Simulation summary

Within HSE06, LiVCoAl (F-43m) (-2.4% biaxial strain in the (001) plane) is found to have a lowest zone-center optical phonon frequency (negative if imaginary) of 225.3 1/cm.